Computed values

Crystal  Case  Method  Remark  ⟨Mg–X⟩ bond length [Å]  Length of the shortest bond to any magnesium atom [Å]  Effective coordination number (ECN) of magnesium  Maximum Mg displacement from the ideal position [Å]  ⟨Li–X⟩ bond length [Å]  Length of the shortest bond to any lithium atom [Å]
rock-salt MgO with 1 Sc and 1 Li on Mg sites in a 16-formula-unit supercell  lowest-energy config. found, stress = 0, SG I4/mmm  r2SCAN+rVV10  not checked against measurements  2.097  2.046  6  0.07  2.149  2.140